Computed values

At the HISS level, a 2D form of WSSe (Pnma, #62) (1 layer) shows a mean electron effective mass of 0.27 electron masses.
According to DFT (r2SCAN), Bi3Sb3Se4S2Te3 (P1, #1) has a mean electron effective mass of 0.15 electron masses.
At the DFT (PBEsol) level, BiGaPt2Hf2 (I-42d, #122) shows a mean electron effective mass of 0.69 electron masses.
At the DFT (PBEsol) level, Bi2Ge2O7 (C2/m) shows a mean electron effective mass of 0.53 electron masses.
According to LDA+SOC, a 2D form of boron monoselenide (P-3m1, #164) (1 layer) (remark: doubtful) has a mean electron effective mass of 0.31 electron masses.
According to DFT (PBEsol), Cd4OSe2S (Pc, #7) has a mean electron effective mass of 0.05 electron masses.
According to DFT (r2SCAN), Bi2AcLi2K (P-3m1, #164) has a mean electron effective mass of 0.61 electron masses.
According to DFT (PBEsol), Ga3AlIn6P10 (C2, #5) (remark: doubtful: it relaxed to a cell whose proportions differ from the given one's by over 8%) has a mean electron effective mass of 0.08 electron masses.
At the TASK level, Zn3CdSe3Te (R3m, #160) shows a mean electron effective mass of 0.16 electron masses.
According to DFT (r2SCAN), Ga2SSeTe (Cm, #8) has a mean electron effective mass of 0.22 electron masses.
At the DFT-LDA level, Cd3LiCsO4 (Cm, #8) shows a mean electron effective mass of 0.24 electron masses.
According to PBEsol+D3, Sn2SSe3 (Pmn21) (remark: doubtful) has a mean electron effective mass of 0.33 electron masses.
At the DFT (PBEsol) level, Rb4ZrTiSb4 (I222) (remark: doubtful: the gap is so narrow that the bands may be inverted) shows a mean electron effective mass of 2.56 electron masses.
At the rVV10 level, a 2D form of GaTaOCl4 (C2, #5) (3 layers) shows a mean electron effective mass of 0.70 electron masses.
According to r²SCAN+SOC, In2K3Br5 (I4/mmm, #139) has a mean electron effective mass of 0.38 electron masses.
At the DFT (PBEsol) level, ZnCdMg2S3Te (Pm, #6) shows a mean electron effective mass of 0.20 electron masses.
At the DFT (r2SCAN) level, NaLi3O4 (Cm) shows a mean electron effective mass of 1.17 electron masses.
At the DFT (r2SCAN) level, NiFeK2Cl6 (C2, #5) shows a mean electron effective mass of 3.94 electron masses.
According to DFT (PBEsol), Y3Ca3P3Te2S (Cm, #8) (remark: doubtful) has a mean electron effective mass of 0.29 electron masses.
According to HLE17, HgCd2O3 (Imm2, #44) has a mean electron effective mass of 0.09 electron masses.
According to HSE06+D3(BJ), Ge3As2P (C2/m, #12) has a mean electron effective mass of 0.38 electron masses.
At the DFT (r2SCAN) level, In2GaAlS6 (C2/c) shows a mean electron effective mass of 0.36 electron masses.
According to DFT (r2SCAN), ReAcMgO6 (P312, #149) has a mean electron effective mass of 1.17 electron masses.
At the hybrid DFT (HSE06) level, TlSe-type InKS2 shows a mean electron effective mass of 0.29 electron masses.
At the DFT-LDA level, OsRb2O4 (I-42m, #121) shows a mean electron effective mass of 2.54 electron masses.
At the GFN1-xTB (tight binding) level, AgCuBeCl4 (I-4, #82) shows a mean electron effective mass of 0.62 electron masses.
At the DFT (r2SCAN) level, Rh2Sr3BaH10 (Pmm2, #25) shows a mean electron effective mass of 1.05 electron masses.
At the rev-vdW-DF2 level, a sheet of Mg2CoBr6 (P-31m) (1 layer) shows a mean electron effective mass of 2.25 electron masses.
At the TASK level, a 2D form of GaAuBrI3 (P1, #1) (2 layers) shows a mean electron effective mass of 1.83 electron masses.
According to rVV10, lithium hafnium chloride (R-3, #148) (remark: doubtful) has a mean electron effective mass of 3.07 electron masses.
At the DFT (r2SCAN) level, CaPbMo2O8 (I-4) shows a mean electron effective mass of 2.12 electron masses.
At the r²SCAN+D3(BJ) level, Sn2HfS6 (C2/m, #12) shows a mean electron effective mass of 0.77 electron masses.